tetragonal Sc<sub>5</sub>Co<sub>2</sub>Ni (I4/mcm, tetragonal) was studied in r2SCAN, where its electrons per atom (filled shells, Sc 3d) equals 1.9, its band centre from the Fermi level (filled shells, Sc 3d) equals -1.63 eV, its electrons per atom (filled shells, Co 3d) equals 8.0, its band centre from the Fermi level (filled shells, Co 3d) equals -1.86 eV, its electrons per atom (filled shells, Ni 3d) equals 8.9 and its band centre from the Fermi level (filled shells, Ni 3d) equals -2.02 eV. monoclinic Y<sub>2</sub>(CN<sub>2</sub>)<sub>3</sub> (yttrium carbodiimide) (C2/m, monoclinic) was studied in r2SCAN, where its distance to the next valence band equals 0.45 eV. Within r2SCAN + SOC, Rb4VS4 (P42/nmc) is found to have an orbital moments (spins along c, V) of -0.005 μB and an orbital moments (spins along a, V) of -0.022 μB. orthorhombic Ba<sub>3</sub>GeP<sub>4</sub> (Pnma, orthorhombic) was studied in HSE06, where its calculated least direct gap equals 1.27 eV and its calculated band gap with spin-orbit coupling equals 1.15 eV. AgRe2O8 (P-1) was studied in r2SCAN+rVV10, where its volume equals 16 Å³/atom. Within r2SCAN, trigonal CoSi<sub>4</sub> (P3<sub>1</sub>21, trigonal) is found to have a resistivity times mean free path along worst axis of 32.5 ×10⁻¹⁶ Ω m². Within HSE06, monoclinic Cs<sub>2</sub>TlUCl<sub>8</sub> (P2/m, monoclinic) is found to have a calculated band gap of 1.5 eV. Within r2SCAN, monoclinic Zr<sub>4</sub>Nb<sub>2</sub>In<sub>3</sub>C<sub>3</sub> (C2/c, monoclinic) is found to have a nearest neighbours (Nb–C) of 2.19 Å, a nearest neighbours (Zr–C) of 2.30 Å and a nearest neighbours (In–In) of 3.10 Å. hexagonal Na<sub>3</sub>Y<sub>3</sub>(BO<sub>3</sub>)<sub>4</sub> (P6<sub>3</sub>mc, hexagonal) was studied in r2SCAN, where its energy above hull equals 12 meV/atom, its cohesive energy equals 6.38 eV/atom and its density equals 3.16 g/cm³. Within r2SCAN, MoCo10B3 (Fm-3m) is found to have a volume of 10 Å³/atom. tetragonal Y2CoRhB2N2 (P-4m2) was studied in r2SCAN, where its net magnetic moment equals 0.0 μB/atom. monoclinic SnVF<sub>4</sub> (C2/c, monoclinic) was studied in r2SCAN+U, where its bulk over shear modulus equals 2.71, its longitudinal sound speed equals 4.33 km/s, its transverse sound speed equals 2.15 km/s, its mean sound speed equals 2.42 km/s, its Debye temperature equals 294 K and its minimum lattice thermal conductivity equals 0.80 W/(m K). Within r2SCAN, tetragonal CuAu<sub>2</sub>GeSe<sub>4</sub> (I-4, tetragonal) is found to have an interband ε2 (0.5 eV) of 13, an interband ε2 (0.75 eV) of 13, an interband ε2 (1 eV) of 7.9, an interband ε2 (1.25 eV) of 8.3, an interband ε2 (1.5 eV) of 7.9 and an interband ε2 (2 eV) of 5.1. Within HSE06, triclinic Pb<sub>2</sub>IrBr<sub>8</sub> (P-1, triclinic) is found to have a sizes of the largest moments within atomic spheres (Ir) of 0.46 μB. orthorhombic ScMgRu (Cmcm, orthorhombic) was studied in r2SCAN, where its reflectance (450 nm) equals 49 %, its reflectance (550 nm) equals 49 %, its reflectance (633 nm) equals 52 % and its reflectance (650 nm) equals 52 %. orthorhombic Rb<sub>2</sub>CoTiS<sub>4</sub> (Fddd, orthorhombic) was studied in r2SCAN+rVV10, where its volume equals 27 Å³/atom.